With PBE, we obtain for monoclinic BaZrAl$_{4}$Si$_{4}$ (P2/m, #10) a mean distance from Si to its 4 nearest neighbours of 2.541 Å.

Calculations on SiSn (P1) with r2SCAN yield a lattice constant a of 4.234 Å, a lattice constant b of 7.330 Å and a lattice constant c of 7.381 Å.

With r2SCAN, we obtain for the (11$\bar{2}$0) surface plane of rhombohedral Be$_{3}$ZnS$_{2}$Te$_{2}$ (R3m, #160) (3.8 Å thin film) an electron affinity of 2.64 eV.

Calculations on rhombohedral AuCu$_{4}$ (R$\bar{3}$m, #166) with MACE-MPA-0 (machine-learned potential) yield a volume of 13.6 Å³ per atom.

With r2SCAN, we obtain for YAl2N3 (P21/m) a volume of 10.8 Å³ per atom.

With r2SCAN+rVV10, we obtain for a sheet of Bi3Sb3Se4Te5 (remark: doubtful) an electron affinity of 4.33 eV.

Calculations on the (001) surface plane of cubic SnC (Fm$\bar{3}$m, #225) (7.1 Å thin film) with PBE yield a work function of 4.24 eV.

Calculations on the (001) surface of rutile TiO2 (P42/mnm) (7.4 Å film) with PBEsol yield an electron affinity of 4.22 eV. In experiments on TiO2 (rutile, P42/mnm), the electron affinity is 3.9 eV (approximate).